Calculated properties

transition-state theory on optB88-vdW//r2SCAN+rVV10 gives MoCl5 adsorbed on a full inhibitor layer of diethyl disulfide (bound by Et2S2 → 2 C2H5S*; 2.7 per nm²), less one molecule per cell, on bare W(110) (1.48 nm² cell, gas at 10 Pa) (remark: not checked against measurements; the inhibitors move aside, over an unknown barrier; with estimated vibrations) a lg θeq for molecular adsorption at 400 °C, with no reactions considered of 0.0.
transition-state theory on HSE06-D3(BJ)//r2SCAN+rVV10 predicts that HCOOH adsorbed on a-Si3N4 with 4.3 NH2/nm² and 4.3 NH/nm² (1.16 nm² cell, gas at 10 Pa) (remark: not checked against measurements; one patch of a glass that a learned potential made; the slab has a lower form) has a lg θeq for molecular adsorption at 250 °C, with no reactions considered of -3.6.
transition-state theory on HSE06-D3(BJ)//r2SCAN+rVV10 predicts that tetrakis(dimethylamido)hafnium adsorbed on a full inhibitor layer of trimethoxy(propyl)silane (bound by Si(nPr)(OMe)3 + H* → SiC5H13O2* + CH4O; 2.8 per nm²) on amorphous SiO2 surface with an OH density of 4.1 nm⁻² (1.45 nm² cell, gas at 10 Pa) (remark: not checked against measurements; one patch of a glass that a learned potential made; the slab has a lower form; with estimated vibrations) has a lg θeq for molecular adsorption at 250 °C, with no reactions considered of -9.1.
transition-state theory on rev-vdW-DF2//r2SCAN+rVV10 gives tetrakis(dimethylamido)hafnium adsorbed on a full inhibitor layer of trichloro(propyl)silane (bound by Si(nPr)Cl3 → SiC3H7Cl* + 2 Cl*; 1.3 per nm²), less one molecule per cell, on clean ruthenium (0001) surface (1.57 nm² cell, gas at 10 Pa) (remark: not checked against measurements; the inhibitors move aside, over an unknown barrier; with estimated vibrations) a lg θeq for molecular adsorption at 250 °C, with no reactions considered of 0.0.